DFT results

compound & symmetry & case & theory & remark & result \\
\hline
Ir_Sc defect 2.6 Å beneath the Al/Sc-terminated (111) surface of Al$_{3}$Sc & - & - & rev-vdW-DF2 & - & signed vertical distance of Ir above the clean slab's top atoms -2.97 Å; off-site relaxation distance of iridium 0.49 Å; closest iridium–aluminum contact distance 2.49 Å; Bader net atomic charge Q(Ir) -3.07 e; maximum host-atom displacement 0.22 Å \\
zinc-blende InP & F-43m & Mo on In's site, charge +1, 2 unpaired electrons, no free-carrier scattering, 1e20 defects/cm³ & PBEsol (partly with r2SCAN force constants) + T-matrix and Boltzmann transport & the same calculation in r2SCAN missed its lab check on dopants that give free carriers; the defect's scattering is probably a little low; leaves out scattering by the defect's spin or reorientation & phonon thermal conductivity degradation (T = 300 K) 46 %; additional thermal resistivity at 300 K 17 m K/kW \\
methyl-terminated amorphous SiO$_{2}$ with residual OH (2.8 Si-CH$_{3}$ and 1.4 OH per nm²), a model of SiOCH & - & reaction O-H* + Hf(NO3)4 → O-Hf(NO3)3* + HNO3, 1.45 nm² periodic slab model & ωB97M-V//r2SCAN+rVV10 & r2SCAN+rVV10 missed its lab check on barriers; one patch of a glass that a learned potential made; the saddle covers only an earlier part of the step; the slab may have a lower form & activation energy from the adsorbed state 0.46 eV; saddle-point energy relative to the isolated reactants -0.68 eV \\
gaseous PdCp(OH) & - & name: (cyclopentadienyl)(hydroxo)palladium & B2GP-PLYP-D3(BJ)//ωB97X-D3(BJ) & a ground state's spin is unsure & S–T gap E$_{singlet}$ − E$_{triplet}$ (without ZPVE) -0.06 eV \\